PtMo<sub>3</sub>Nb<sub>4</sub> (space group Pmmm, No. 47), +4.5% (001) biaxial strain, out-of-plane dimension fixed by HSE06 → lowest zone-centre optic mode frequency (negative when imaginary) 49.03 cm⁻¹
YSc<sub>4</sub>N<sub>5</sub> (space group Immm, No. 71) by PET-OMAD-S (machine-learned potential) → mean atomic volume 12 Å3/atom
Be2HgZnS4 (space group Cm) by PBEsol → mean atomic volume 18 Å3/atom
MgGe<sub>2</sub>Zn<sub>2</sub>O<sub>5</sub> (space group R3m, No. 160) by SevenNet-l3i5 (machine-learned potential) (remark: without LO-TO splitting) → ω<sub>max</sub>(Γ) 546 cm⁻¹
AsSeCl (space group P2<sub>1</sub>/m, No. 11) by rVV10 → formation energy -0.5 eV atom⁻¹
CdNiNb (space group F-43m, No. 216) by LDA → average DOS within approximately ±0.2 eV of the Fermi level 1.494 states/eV per atom, average Fermi velocity 2.245 10⁵ m/s
WLuO<sub>4</sub> (space group P2/c, No. 13), (010) in-plane biaxial strain of +0.8% by PBEsol → average DOS within approximately ±0.4 eV of the Fermi level 0.449 states/eV per atom, strain energy 1.295 meV per atom, average in-plane normal stress (+ tensile, − compressive) 2.184 GPa
BiSbSe<sub>2</sub>Te (space group P2<sub>1</sub>/m, No. 11) by r2SCAN+D3(BJ) → m<sub>h</sub>* (harmonic average over directions) 0.344 m_0
H<sub>4</sub>FeO<sub>2</sub>Br<sub>2</sub> (space group C2/m, No. 12) by SevenNet-0 (machine-learned potential) (remark: doubtful: it relaxed to a cell whose proportions differ from the given one's by over 8%) → lowest zone-centre optic mode frequency (negative when imaginary) 29.20 cm⁻¹
monoclinic BaCO3 (space group P21/m) by r2SCAN → minimum first-shell distance around C 1.288 Å, longest C–X distance (X = first-shell neighbor) 1.291 Å
L12 CrPt3 (space group Pm-3m), +0.75% biaxial strain in the (001) plane by BEEF-vdW (remark: without LO-TO splitting) → ω<sub>max</sub>(Γ) 189 cm⁻¹
SnPd<sub>5</sub>Se<sub>2</sub> (space group I4/mmm, No. 139), +3% (001) biaxial strain, out-of-plane dimension fixed by rVV10 (remark: without LO-TO splitting) → ω<sub>max</sub>(Γ) 192 cm⁻¹
ordered K<sub>0.8</sub>Li<sub>0.2</sub>I (space group R-3m, No. 166) by r2SCAN → D<sub>calc</sub> 3.238 g/cm^3, mean nearest-neighbour (NN) spacing 3.420 Å, unit-cell edge length a 4.830 Å, c 60.76 Å, mean bond length between the K site and its 6 nearest neighbours 3.511 Å
Ti<sub>2</sub>GeC (space group R-3m, No. 166) by r2SCAN → mean atomic volume 13 Å3/atom
TiRh4Zn2Ge (space group P4/mmm) by PBEsol → average DOS within approximately ±0.2 eV of the Fermi level 0.299 states/eV per atom, G<sub>Hill</sub> 79.21 GPa, Young's modulus (Voigt–Reuss–Hill average) 211.9 GPa, C<sub>11</sub> 332.3 GPa, C<sub>12</sub> 134.4 GPa, C<sub>13</sub> 190.3 GPa
Au<sub>3</sub>Na<sub>2</sub>Cs (space group P4/mmm, No. 123) by PBEsol → mean atomic volume 25 Å3/atom
AlGaBeSe<sub>4</sub> (space group I-4, No. 82), (001) in-plane biaxial strain of -1.6% by PBEsol → computed minimum vertical band gap 1.871 eV
Zn<sub>2</sub>MgCdTe<sub>4</sub> (space group I-4, No. 82) by PBEsol → lowest zone-centre optic mode frequency (negative when imaginary) 45.02 cm⁻¹, mean high-frequency relative permittivity 7.990, directionally averaged lattice thermal conductivity κ<sub>L</sub> at 300 K 6.496 W/(m K), κ<sub>L</sub> (⊥ c, 300 K) 6.664 W/(m K), κ<sub>L</sub> along the c axis at 300 K 6.161 W/(m K), lattice thermal conductivity (κ<sub>xx</sub> + κ<sub>yy</sub> + κ<sub>zz</sub>)/3 at 300 K with one isotope per element 6.625 W/(m K)
rhombohedral NbLiO<sub>3</sub> (space group R3c, No. 161) by PBEsol → static k value 39; vs experiment: static permittivity 28 (single crystal, along polar axis)
MgBeSi<sub>2</sub>As<sub>4</sub> (space group I-42m, No. 121) by PBEsol → elastic-constant Debye temperature T<sub>D</sub> 381.6 K
Ti2CuPd5 (space group I4/mmm), -2.4% biaxial strain in the (001) plane by r2SCAN → lowest zone-centre optic mode frequency (negative when imaginary) 84.15 cm⁻¹
CoFe<sub>2</sub> (space group P-3m1, No. 164), (0001) in-plane biaxial strain of -3% by PBEsol → lowest zone-centre optic mode frequency (negative when imaginary) 225.6 cm⁻¹
BeLiSb (space group P4/nmm, No. 129) by PBEsol → formation energy 0.0 eV atom⁻¹
Mo4GaC2As (space group P-6m2) by SOGGA → mean atomic volume 13 Å3/atom